- monoclinic ZrO₂ [P2₁/c, No. 14], complex formed by Nb replacing Zr and Y replacing Zr, charge +1, spin 1/2, about C1 symmetry, nucleus: O with 3 Zr at 2.03 to 2.17 Å, 2.77 Å from the atom with the most spin: HSE06 hybrid DFT ¹⁷O principal hyperfine coupling constant (smallest in magnitude) 0.14 MHz, intermediate-magnitude principal value of the ¹⁷O hyperfine tensor -0.24 MHz, oxygen-17 hyperfine interaction tensor eigenvalue farthest from zero -28.7 MHz, core spin-polarisation contribution to A_iso(¹⁷O) 8.04 MHz